| Crystal | Symmetry | Case | Functional | Peak power factor with electrons at 900 K for 10 fs [μW/(cm K²)] | Peak power factor with holes at 900 K for 10 fs [μW/(cm K²)] |
|---|---|---|---|---|---|
| wurtzite ZnS | P63mc | temperature: 900, doping: 20 | a relaxation time of 10 fs in r2SCAN | 8.8 | 60.0 |